r2SCAN+rVV10 run on a single Cu adatom on Cu(100) with Pd in a quarter of its top layer (remark: this method missed its lab check on metal adatoms; the added element's arrangement is assumed) finished: Eb of the adatom relative to the free atom (negative = bound) = -3.413 eV